{"compound": "La3RhAl3Sn2", "space_group": "P31m", "system": "Sb(Sn) defect, 1 in 6", "method": "HISS", "N(E) within ~0.4 eV of EF [states/eV per atom]": 0.337}
{"compound": "(100)-oriented YTi2Co2 surface", "space_group": "I4/mmm", "system": "8.2 Å film", "method": "r2SCAN+rVV10", "work function φ [eV]": 3.85}